DFT results

Within DFT-r2SCAN, Pd2AlGa [P4/mmm] is found to have a computed band gap of 0.00 eV.
Within PBEsol+DMFT, trigonal Sn4TiS4Se6 [P3m1] is found to have a largest lasting magnetic moment of any d shell in the paramagnetic regime of 0.041 μ_B and a largest equal-time local magnetic moment of any d shell of 1.426 μ_B.
Within DFT-HSE06, tetragonal intermetallic BaIn2AgZn [I4mm] is found to have a bulk elastic modulus of 43 GPa.
Within DFT-PBEsol, tetragonal intermetallic Ti5Mo4Al [P4/mmm] (remark: without LO-TO splitting) is found to have a highest optical phonon frequency at Γ of 318 cm⁻¹.
Within DFT-r2SCAN, NaMgRhH6 [F-43m] is found to have a hole effective mass (harmonic mean over directions) of 0.786 m_0.
Pt2SiGe3 [P3m1] was studied in optB88-vdW, where its lowest q = 0 optical phonon frequency ν_opt (minus sign if imaginary) equals 26.40 cm⁻¹.
tetragonal intermetallic BaIrZn3 [I4mm] was studied in DFT-HSE06, where its N(E) within ~0.2 eV of EF equals 0.344 states/eV per atom.
Pb2Ge3 [R3m] was studied in optB86b-vdW, where its N(E) within ~0.2 eV of EF equals 0.178 states/eV per atom.